DFT results

| Formula | System | Functional | Remark | Result |
|---|---|---|---|---|
| Si(100)-(2×1), with one Cl on each dimer atom | O atom (in C4H11O3P; bonded to H and P; donating an H bond to Cl; one of 2 alike) of reacted BuPO3H2 (bonded to the surface, from which Cl came loose), coverage 0.42 per nm² | PBEsol ΔSCF on r²SCAN+rVV10 geometries | its lab check passed, but had no case like this; other products may be lower | BE(O 1s) relative to E_vac of the surface prior to adsorption (single-line experimental calibration) 538.87 eV |
| hydroxylated hexagonal La2O3(0001) surface at a coverage of 10.0 OH nm⁻² | surface O atom (bonded to 2 La, and to Zr of the adsorbate; 0.3 Å below the adsorbate-free surface's top heavy atom) beside the adsorbed product of the step O-H* + Zr(NMe2)4 → O-Zr(NMe2)3* + HNMe2, surface coverage 0.83 nm⁻² | PBEsol ΔSCF on r²SCAN+rVV10 geometries | its lab check passed, but had no case like this; one of several forms of this termination; the surface is metastable, as it has a lower form; the product may have lower forms; a little less sure, as it converged slowly | BE(O 1s) relative to E_vac of the surface prior to adsorption (single-line experimental calibration) 532.52 eV |
| amorphous Al2O3 surface with OH at an areal density of 7.2 nm⁻² | O atom (bonded to H and C; accepting an H bond from O, donating 2 H bonds to O) of intact adsorbed 2,2,6,6-tetramethyl-3,5-heptanedione (enol), surface coverage 0.45 nm⁻² | r²SCAN ΔSCF on r²SCAN+rVV10 geometries | its lab check passed, but had no case like this; one small patch, and a learned potential made the glass; the surface is metastable, as it has a lower form | BE(O 1s) relative to E_vac of the surface prior to adsorption (single-line experimental calibration) 538.92 eV; O 1s BE shift from the substrate signal 2.89 eV; initial-state contribution to the O 1s core-level shift relative to the substrate peak 2.64 eV; final-state component of the O 1s CLS (referenced to the substrate line) 0.25 eV |
| bare (010)-oriented β-Ga2O3 surface | surface O atom (bonded to 2 Ga, and to Al of the adsorbate; 0.4 Å above the adsorbate-free surface's top heavy atom) beside reacted AlCl3 (split into AlCl2 (on Ga and O) and Cl (on Ga)), surface coverage 0.73 nm⁻² | PBEsol ΔSCF on r²SCAN+rVV10 geometries | its lab check passed, but had no case like this; the surface is metastable, as it has a lower form; other products may be lower | BE(O 1s) relative to E_vac of the surface prior to adsorption (single-line experimental calibration) 537.90 eV; O 1s BE shift from the substrate signal 1.48 eV |
| OH-terminated α-cristobalite SiO2(101) bearing 4.9 single Si–OH groups per square nanometer | surface O atom (bonded to Si, and to V of the adsorbate; 0.4 Å below the adsorbate-free surface's top heavy atom) beside the adsorbed product of the step O-VO(OiPr)2* + H → O-VO(OiPr)(OCMe2)* + H2 (earlier: VO(OiPr)3 binds at O-H and loses OiPr as iPrOH), surface coverage 0.61 nm⁻² | r²SCAN ΔSCF on r²SCAN+rVV10 geometries | its lab check passed, but had no case like this; the product may have lower forms | BE(O 1s) relative to E_vac of the surface prior to adsorption (single-line experimental calibration) 536.06 eV; O 1s BE shift from the substrate signal -1.91 eV; initial-state contribution to the O 1s core-level shift relative to the substrate peak -1.25 eV; final-state component of the O 1s CLS (referenced to the substrate line) -0.66 eV |
| monoclinic HfO2(-111) hydroxylated to 2.3 bridged and 2.3 terminal OH groups/nm² | surface O atom (bonded to H and 2 Hf, and to W of the adsorbate; donating an H bond to O; 0.5 Å below the adsorbate-free surface's top heavy atom) beside the adsorbed product of the step W(CO)6 → W(CO)5* + CO, surface coverage 0.76 nm⁻² | HSE06 ΔSCF on r²SCAN+rVV10 geometries | its lab check passed, but had no case like this; the product may have lower forms | BE(O 1s) relative to E_vac of the surface prior to adsorption (single-line experimental calibration) 536.61 eV; O 1s BE shift from the substrate signal 1.41 eV |
| amorphous InGaZnO4 with 6.9 OH per nm² | surface O atom (bonded to 2 Ga, and to Hf of the adsorbate; 1.4 Å below the adsorbate-free surface's top heavy atom) beside the adsorbed product of the step O-Hf(NEtMe)3* + H2O → O-Hf(NEtMe)2(OH)* + HNEtMe (earlier: Hf(NEtMe)4 binds at O-H and loses NEtMe as HNEtMe), coverage 0.86 per nm² | r²SCAN ΔSCF on r²SCAN+rVV10 geometries | its lab check passed, but had no case like this; one small patch, and a learned potential made the glass; the surface is metastable, as it has a lower form; the product may have lower forms | BE(O 1s) relative to E_vac of the surface prior to adsorption (single-line experimental calibration) 535.04 eV; O 1s BE shift from the substrate signal 0.50 eV; initial-state contribution to the O 1s core-level shift relative to the substrate peak 0.00 eV; final-state component of the O 1s CLS (referenced to the substrate line) 0.50 eV |
| (0001)-oriented wurtzite-phase ZnO, surface-hydroxylated to 5.6 bridging OH groups/nm² | surface O atom (bonded to H and Zn, and to Al of the adsorbate; donating an H bond to O; 0.6 Å above the adsorbate-free surface's top heavy atom; one of 2 alike) beside reacted AlCl3 (split into AlCl2 (on O and Zn) and Cl (on Zn)), surface coverage 0.92 nm⁻² | r²SCAN ΔSCF on r²SCAN+rVV10 geometries | its lab check passed, but had no case like this; the slab has an unscreened polarization field; the slab's own field lowers the top's lines by roughly 0.2 eV against the substrate's; other products may be lower | BE(O 1s) relative to E_vac of the surface prior to adsorption (single-line experimental calibration) 534.97 eV; O 1s BE shift from the substrate signal 1.69 eV; initial-state contribution to the O 1s core-level shift relative to the substrate peak 0.28 eV |
| hydroxylated (111) surface of bixbyite-type In2O3 with a bridging OH coverage of 3.4 nm⁻² | surface O atom (bonded to H and In, and to In of the adsorbate; 0.7 Å above the adsorbate-free surface's top heavy atom) beside the adsorbed product of the step O-H* + InMe3 → O-InMe2* + CH4, surface coverage 0.56 nm⁻² | r²SCAN ΔSCF on r²SCAN+rVV10 geometries | its lab check passed, but had no case like this; the product may have lower forms | BE(O 1s) relative to E_vac of the surface prior to adsorption (single-line experimental calibration) 535.68 eV; O 1s BE shift from the substrate signal 1.81 eV; initial-state contribution to the O 1s core-level shift relative to the substrate peak 0.54 eV; final-state component of the O 1s CLS (referenced to the substrate line) 1.27 eV |
| hydroxylated monoclinic ZrO2(001), with 7.5 bridging OH per nm² | surface O atom (bonded to 2 Zr, and to Hf of the adsorbate; 0.8 Å below the adsorbate-free surface's top heavy atom; one of 2 alike) beside the adsorbed product of the step O-HfCl3* + H2O → O-HfCl2(OH)* + HCl (earlier: HfCl4 binds at O-H and loses Cl as HCl), coverage 0.93 per nm² | PBEsol ΔSCF on r²SCAN+rVV10 geometries | its lab check passed, but had no case like this; the product may have lower forms | BE(O 1s) relative to E_vac of the surface prior to adsorption (single-line experimental calibration) 534.99 eV; O 1s BE shift from the substrate signal -0.14 eV |
| Ge(100)-(2×1), with one H on each dimer atom | O atom (in OH; bonded to H, and to Ge of the surface) of reacted atomic O (turned into OH (with H from the slab, on Ge)), coverage 0.78 per nm² | HSE06 ΔSCF on r²SCAN+rVV10 geometries | other products may be lower | BE(O 1s) relative to E_vac of the surface prior to adsorption (single-line experimental calibration) 535.89 eV |